When wurtzite GaN alloyed with Zn and Ge at 4.17% and 4.17% of the cation sites, respectively (single-domain, fully relaxed Ga₄₄Zn₂Ge₂N₄₈ supercell, one special quasi-random structure) is calculated with HSE06 (remark: not checked against measurements), the stiffness matrix element C11 is 363 GPa, the stiffness matrix element C12 is 132 GPa, the stiffness matrix element C13 is 96 GPa, the stiffness matrix element C33 is 396 GPa and the stiffness matrix element C44 is 99 GPa.
When wurtzite Al₀.₇₅Sc₀.₂₅N alloyed with Zn and Si at 8.33% and 8.33% of the cation sites, respectively (single-domain, fully relaxed Al₂₈Sc₁₂Si₄Zn₄N₄₈ supercell, one special quasi-random structure) is calculated with LDA (remark: not checked against measurements), the stiffness matrix element C11 is 319 GPa, the stiffness matrix element C12 is 154 GPa, the stiffness matrix element C13 is 134 GPa, the stiffness matrix element C33 is 240 GPa and the stiffness matrix element C44 is 96 GPa.
When polar orthorhombic (Pca21) ZrO2 with Al on 6.25% of the cation sites and compensating vacancies on 1.56% of the O sites, with the dopants filling adjacent cation planes in turn, normal to the polar phase's b axis (stress-free, Zr30Al2O63 cell, single domain, axis 1 the long one and 3 along the polarization as counted from fluorite) is calculated with HSE06 (remark: not checked against measurements), the stiffness matrix element C11 is 278 GPa, the stiffness matrix element C22 is 390 GPa, the stiffness matrix element C33 is 391 GPa, the stiffness matrix element C23 is 129 GPa, the stiffness matrix element C13 is 79 GPa and the stiffness matrix element C12 is 114 GPa.
When polar Pca2₁ Hf₀.₅Zr₀.₅O₂ containing Zn on 6.25% of cation sites together with compensating O-site vacancies on 3.12% of O sites (stress-free, one Hf₁₅Zr₁₅Zn₂O₆₂ SQS, monodomain, 1 = long axis, 3 = polarization direction with fluorite as the nonpolar reference) is calculated with HSE06 (remark: not checked against measurements), the stiffness matrix element C11 is 330 GPa, the stiffness matrix element C22 is 383 GPa, the stiffness matrix element C33 is 395 GPa, the stiffness matrix element C23 is 129 GPa, the stiffness matrix element C13 is 100 GPa and the stiffness matrix element C12 is 128 GPa.
When polar Pca2₁ Hf₀.₅Zr₀.₅O₂ containing Ba on 3.12% of cation sites together with compensating O-site vacancies on 1.56% of O sites (stress-free, one Zr₁₆Hf₁₅BaO₆₃ SQS, monodomain, 1 = long axis, 3 = polarization direction with fluorite as the nonpolar reference) is calculated with HSE06 (remark: not checked against measurements), the stiffness matrix element C11 is 343 GPa, the stiffness matrix element C22 is 376 GPa, the stiffness matrix element C33 is 380 GPa, the stiffness matrix element C23 is 121 GPa, the stiffness matrix element C13 is 98 GPa and the stiffness matrix element C12 is 127 GPa.
We ran r2SCAN+rVV10 on polar Pca2₁ HfO₂ containing Al on 6.25% of cation sites together with compensating O-site vacancies on 1.56% of O sites (single-domain (111) epitaxial film at -2% in-plane biaxial strain, single Hf₃₀Al₂O₆₃ SQS, 1 ∥ long axis, 3 ∥ polarization defined relative to the fluorite phase) (remark: not checked against measurements; the polar phase is strongly distorted) and found that its stiffness matrix element C11 is 357 GPa, its stiffness matrix element C22 is 426 GPa, its stiffness matrix element C33 is 434 GPa, its stiffness matrix element C23 is 146 GPa, its stiffness matrix element C13 is 128 GPa and its stiffness matrix element C12 is 148 GPa.
When polar orthorhombic (Pca21) Hf0.5Zr0.5O2 with Gd on 6.25% of the cation sites and compensating vacancies on 1.56% of the O sites ((111) film at -3% biaxial strain, one quasi-random Hf15Zr15Gd2O63 cell, single domain, axis 1 the long one and 3 along the polarization as counted from fluorite) is calculated with r2SCAN+rVV10 (remark: not checked against measurements), the stiffness matrix element C11 is 421 GPa, the stiffness matrix element C22 is 399 GPa, the stiffness matrix element C33 is 381 GPa, the stiffness matrix element C23 is 135 GPa, the stiffness matrix element C13 is 152 GPa and the stiffness matrix element C12 is 187 GPa.
We ran HSE06 on Si-doped, O-deficient polar orthorhombic Pca2_1 HfO₂ with Si on 3.12% of cation sites and uncompensated vacancies on 1.56% of O sites (stress-free, one Hf₃₁SiO₆₃ SQS, monodomain, 1 = long axis, 3 = polarization direction with fluorite as the nonpolar reference) (remark: not checked against measurements) and found that its stiffness matrix element C11 is 349 GPa, its stiffness matrix element C22 is 397 GPa, its stiffness matrix element C33 is 396 GPa, its stiffness matrix element C23 is 129 GPa, its stiffness matrix element C13 is 96 GPa and its stiffness matrix element C12 is 131 GPa.
We ran r2SCAN on HfO₂:C (Pca2₁, C on 6.25% of cation sites) (stress-free, one Hf₃₀C₂O₆₄ SQS, monodomain, 1 = long axis, 3 = polarization direction with fluorite as the nonpolar reference) (remark: not checked against measurements) and found that its stiffness matrix element C11 is 345 GPa, its stiffness matrix element C22 is 373 GPa, its stiffness matrix element C33 is 387 GPa, its stiffness matrix element C23 is 125 GPa, its stiffness matrix element C13 is 107 GPa and its stiffness matrix element C12 is 126 GPa.
When orthorhombic Pca2_1 HfO₂ with Gd and Ce on 6.25% and 3.12% of the cation sites and compensating V_O on 1.56% of the O sites (stress-free, one Hf₂₉Gd₂CeO₆₃ SQS, monodomain, 1 = long axis, 3 = polarization direction with fluorite as the nonpolar reference) is calculated with r2SCAN (remark: not checked against measurements), the stiffness matrix element C11 is 355 GPa, the stiffness matrix element C22 is 388 GPa, the stiffness matrix element C33 is 387 GPa, the stiffness matrix element C23 is 128 GPa, the stiffness matrix element C13 is 112 GPa and the stiffness matrix element C12 is 139 GPa.
When polar orthorhombic (Pca21) Hf0.5Zr0.5O2 with Gd on 12.5% of the cation sites, Ti on 6.25% of the cation sites and compensating vacancies on 3.12% of the O sites (stress-free, one quasi-random Hf13Zr13Gd4Ti2O62 cell, single domain, axis 1 the long one and 3 along the polarization as counted from fluorite) is calculated with LDA (remark: not checked against measurements; the polar phase is strongly distorted), the stiffness matrix element C11 is 355 GPa, the stiffness matrix element C22 is 394 GPa, the stiffness matrix element C33 is 385 GPa, the stiffness matrix element C23 is 137 GPa, the stiffness matrix element C13 is 121 GPa and the stiffness matrix element C12 is 153 GPa.
When Pca2_1 Hf₀.₅Zr₀.₅O₂:Nb with 12.5% Nb and 3.12% charge-compensating vacancies, both on the cation sublattice (stress-free, one Zr₁₄Hf₁₃Nb₄O₆₄ SQS, monodomain, 1 = long axis, 3 = polarization direction with fluorite as the nonpolar reference) is calculated with LDA (remark: not checked against measurements), the stiffness matrix element C11 is 379 GPa, the stiffness matrix element C22 is 367 GPa, the stiffness matrix element C33 is 353 GPa, the stiffness matrix element C23 is 125 GPa, the stiffness matrix element C13 is 117 GPa and the stiffness matrix element C12 is 154 GPa.
When wurtzite AlN doped with 16.7% Er on the cation sites (single-domain, fully relaxed Al₄₀Er₈N₄₈ supercell, one special quasi-random structure) is calculated with HSE06 (remark: not checked against measurements), the stiffness matrix element C11 is 323 GPa, the stiffness matrix element C12 is 139 GPa, the stiffness matrix element C13 is 120 GPa, the stiffness matrix element C33 is 289 GPa and the stiffness matrix element C44 is 99 GPa.
When wurtzite Al₀.₇₅Sc₀.₂₅N alloyed with Ca and Si at 2.08% and 2.08% of the cation sites, respectively (single-domain, fully relaxed Al₃₄Sc₁₂SiCaN₄₈ supercell, one special quasi-random structure) is calculated with LDA (remark: not checked against measurements), the stiffness matrix element C11 is 318 GPa, the stiffness matrix element C12 is 151 GPa, the stiffness matrix element C13 is 135 GPa, the stiffness matrix element C33 is 234 GPa and the stiffness matrix element C44 is 98 GPa.
We ran r2SCAN+rVV10 on polar orthorhombic (Pca21) Hf0.5Zr0.5O2 with Y on 6.25% of the cation sites and compensating vacancies on 1.56% of the O sites ((001) film at +2% biaxial strain, one quasi-random Hf15Zr15Y2O63 cell, single domain, axis 1 the long one and 3 along the polarization as counted from fluorite) (remark: not checked against measurements) and found that its stiffness matrix element C11 is 260 GPa, its stiffness matrix element C22 is 358 GPa, its stiffness matrix element C33 is 346 GPa, its stiffness matrix element C23 is 108 GPa, its stiffness matrix element C13 is 77 GPa and its stiffness matrix element C12 is 82 GPa.
When polar orthorhombic (Pca21) HfO2 with La on 6.25% of the cation sites and compensating vacancies on 1.56% of the O sites ((001) film at +3% biaxial strain, one quasi-random Hf30La2O63 cell, single domain, axis 1 the long one and 3 along the polarization as counted from fluorite) is calculated with r2SCAN+rVV10 (remark: not checked against measurements), the stiffness matrix element C11 is 34 GPa, the stiffness matrix element C22 is 306 GPa, the stiffness matrix element C33 is 305 GPa, the stiffness matrix element C23 is 79 GPa, the stiffness matrix element C13 is -3 GPa and the stiffness matrix element C12 is -18 GPa.
We ran LDA on La- and Ta-codoped o-Hf₀.₅Zr₀.₅O₂ (Pca2₁), La at 6.25% and Ta at 6.25% of the cation sublattice (stress-free, one Hf₁₄Zr₁₄La₂Ta₂O₆₄ SQS, monodomain, 1 = long axis, 3 = polarization direction with fluorite as the nonpolar reference) (remark: not checked against measurements) and found that its stiffness matrix element C11 is 386 GPa, its stiffness matrix element C22 is 394 GPa, its stiffness matrix element C33 is 366 GPa, its stiffness matrix element C23 is 139 GPa, its stiffness matrix element C13 is 129 GPa and its stiffness matrix element C12 is 163 GPa.
We ran LDA on wurtzite AlN with Hf on 12.5% of the cation sites and compensating vacancies on 4.17% of the cation sites (stress-free, one quasi-random Al40Hf6N48 cell, single domain) (remark: not checked against measurements) and found that its stiffness matrix element C11 is 331 GPa, its stiffness matrix element C12 is 145 GPa, its stiffness matrix element C13 is 119 GPa, its stiffness matrix element C33 is 246 GPa and its stiffness matrix element C44 is 103 GPa.
We ran PBEsol on wurtzite GaN alloyed with Mg and Hf at 16.7% and 16.7% of the cation sites, respectively ((0001)-oriented film at -2% biaxial strain, single Ga₃₂Mg₈Hf₈N₄₈ special quasirandom structure, monodomain) (remark: not checked against measurements) and found that its stiffness matrix element C11 is 290 GPa, its stiffness matrix element C12 is 143 GPa, its stiffness matrix element C13 is 114 GPa, its stiffness matrix element C33 is 286 GPa and its stiffness matrix element C44 is 65 GPa.
When wurtzite AlN alloyed with Zn and Hf at 4.17% and 4.17% of the cation sites, respectively (single-domain, fully relaxed Al₄₄Zn₂Hf₂N₄₈ supercell, one special quasi-random structure) is calculated with r2SCAN (remark: not checked against measurements), the stiffness matrix element C11 is 383 GPa, the stiffness matrix element C12 is 139 GPa, the stiffness matrix element C13 is 111 GPa, the stiffness matrix element C33 is 352 GPa and the stiffness matrix element C44 is 115 GPa.
When wurtzite Al0.75Sc0.25N with La on 2.08% of the cation sites (stress-free, one quasi-random Al35Sc12LaN48 cell, single domain) is calculated with r2SCAN+rVV10 (remark: not checked against measurements), the stiffness matrix element C11 is 317 GPa, the stiffness matrix element C12 is 145 GPa, the stiffness matrix element C13 is 127 GPa, the stiffness matrix element C33 is 250 GPa and the stiffness matrix element C44 is 98 GPa.
We ran LDA on Gd- and Ta-codoped o-ZrO₂ (Pca2₁), Gd at 3.12% and Ta at 3.12% of the cation sublattice (stress-free, one Zr₃₀GdTaO₆₄ SQS, monodomain, 1 = long axis, 3 = polarization direction with fluorite as the nonpolar reference) (remark: not checked against measurements) and found that its stiffness matrix element C11 is 395 GPa, its stiffness matrix element C22 is 390 GPa, its stiffness matrix element C33 is 366 GPa, its stiffness matrix element C23 is 132 GPa, its stiffness matrix element C13 is 127 GPa and its stiffness matrix element C12 is 164 GPa.
When Mg- and Nb-codoped o-ZrO₂ (Pca2₁), Mg at 3.12% and Nb at 6.25% of the cation sublattice (stress-free, one Zr₂₉Nb₂MgO₆₄ SQS, monodomain, 1 = long axis, 3 = polarization direction with fluorite as the nonpolar reference) is calculated with r2SCAN (remark: not checked against measurements), the stiffness matrix element C11 is 329 GPa, the stiffness matrix element C22 is 377 GPa, the stiffness matrix element C33 is 372 GPa, the stiffness matrix element C23 is 120 GPa, the stiffness matrix element C13 is 91 GPa and the stiffness matrix element C12 is 123 GPa.
When polar o-phase HfO₂ (Pca2_1) doped with Al on 6.25% of cation sites, with 1.56% of the O sites vacant for charge compensation and a further 1.56% vacant uncompensated (stress-free, one Hf₃₀Al₂O₆₂ SQS, monodomain, 1 = long axis, 3 = polarization direction with fluorite as the nonpolar reference) is calculated with r2SCAN+rVV10 (remark: not checked against measurements), the stiffness matrix element C11 is 350 GPa, the stiffness matrix element C22 is 397 GPa, the stiffness matrix element C33 is 396 GPa, the stiffness matrix element C23 is 132 GPa, the stiffness matrix element C13 is 102 GPa and the stiffness matrix element C12 is 138 GPa.
When wurtzite GaN doped with 16.7% Nd on the cation sites (single-domain, fully relaxed Ga₄₀Nd₈N₄₈ supercell, one special quasi-random structure) is calculated with LDA (remark: not checked against measurements), the stiffness matrix element C11 is 275 GPa, the stiffness matrix element C12 is 131 GPa, the stiffness matrix element C13 is 112 GPa, the stiffness matrix element C33 is 291 GPa and the stiffness matrix element C44 is 68 GPa.
When polar orthorhombic (Pca21) HfO2 with La on 6.25% of the cation sites, Gd on 6.25% of the cation sites and compensating vacancies on 3.12% of the O sites (stress-free, one quasi-random Hf28La2Gd2O62 cell, single domain, axis 1 the long one and 3 along the polarization as counted from fluorite) is calculated with r2SCAN+rVV10 (remark: not checked against measurements), the stiffness matrix element C11 is 357 GPa, the stiffness matrix element C22 is 384 GPa, the stiffness matrix element C33 is 387 GPa, the stiffness matrix element C23 is 138 GPa, the stiffness matrix element C13 is 121 GPa and the stiffness matrix element C12 is 150 GPa.
When wurtzite AlN alloyed with Mg and Sn at 25% and 25% of the cation sites, respectively (single-domain, fully relaxed Al₂₄Mg₁₂Sn₁₂N₄₈ supercell, one special quasi-random structure) is calculated with r2SCAN (remark: not checked against measurements), the stiffness matrix element C11 is 295 GPa, the stiffness matrix element C12 is 114 GPa, the stiffness matrix element C13 is 93 GPa, the stiffness matrix element C33 is 277 GPa and the stiffness matrix element C44 is 86 GPa.
We ran r2SCAN+rVV10 on wurtzite Al₀.₈₃Sc₀.₁₇N doped with 16.7% Y on the cation sites (single-domain, fully relaxed Al₃₂Sc₈Y₈N₄₈ supercell, one special quasi-random structure) (remark: not checked against measurements) and found that its stiffness matrix element C11 is 276 GPa, its stiffness matrix element C12 is 145 GPa, its stiffness matrix element C13 is 126 GPa, its stiffness matrix element C33 is 224 GPa and its stiffness matrix element C44 is 89 GPa.
We ran r2SCAN on wurtzite AlN alloyed with Mg and Ta at 16.7% and 8.33% of the cation sites, respectively ((0001)-oriented film at -1% biaxial strain, single Al₃₆Mg₈Ta₄N₄₈ special quasirandom structure, monodomain) (remark: not checked against measurements) and found that its stiffness matrix element C11 is 354 GPa, its stiffness matrix element C12 is 143 GPa, its stiffness matrix element C13 is 112 GPa, its stiffness matrix element C33 is 313 GPa and its stiffness matrix element C44 is 100 GPa.
We ran PBEsol on polar Pca2₁ ZrO₂ containing Sr on 3.12% of cation sites together with compensating O-site vacancies on 1.56% of O sites (single-domain (111) epitaxial film at +3% in-plane biaxial strain, single Zr₃₁SrO₆₃ SQS, 1 ∥ long axis, 3 ∥ polarization defined relative to the fluorite phase) (remark: not checked against measurements) and found that its stiffness matrix element C11 is 218 GPa, its stiffness matrix element C22 is 330 GPa, its stiffness matrix element C33 is 340 GPa, its stiffness matrix element C23 is 102 GPa, its stiffness matrix element C13 is 62 GPa and its stiffness matrix element C12 is 86 GPa.
We ran LDA on wurtzite GaN doped with 33.3% La on the cation sites ((0001)-oriented film at -3% biaxial strain, single Ga₃₂La₁₆N₄₈ special quasirandom structure, monodomain) (remark: not checked against measurements) and found that its stiffness matrix element C11 is 209 GPa, its stiffness matrix element C12 is 123 GPa, its stiffness matrix element C13 is 105 GPa, its stiffness matrix element C33 is 237 GPa and its stiffness matrix element C44 is 33 GPa.
We ran LDA on wurtzite GaN alloyed with Ca and Hf at 12.5% and 12.5% of the cation sites, respectively (single-domain, fully relaxed Ga₃₆Ca₆Hf₆N₄₈ supercell, one special quasi-random structure) (remark: not checked against measurements) and found that its stiffness matrix element C11 is 273 GPa, its stiffness matrix element C12 is 135 GPa, its stiffness matrix element C13 is 115 GPa, its stiffness matrix element C33 is 251 GPa and its stiffness matrix element C44 is 73 GPa.